First-principles data

| formula | case | theory | remark | vertical offset of S above the highest atoms of the clean substrate [Å] | S–Ti NN distance [Å] | S–Al NN distance [Å] | Bader net atomic charge Q(S) [e] |
|---|---|---|---|---|---|---|---|
| transition state of sulfur in-diffusion at the aluminum-terminated Al₃Ti(110) surface | S at 1.4 atoms/nm², between the most stable on-surface site and the most stable site in the 2.15–5 Å subsurface region | rev-vdW-DF2 | the saddle leads to a state with a displaced host atom | -4.12 | 2.17 | 2.27 | -2.02 |